- CeNiC$_{2}$ [No. 38]: r²SCAN E$_{f}$ -0.34 eV per atom
- Cr2N [P-31m]: PBE0 E$_{f}$ -0.27 eV per atom [experimental value: formation enthalpy = -25.2 kcal/mol, or -0.364 eV/atom (298 K)]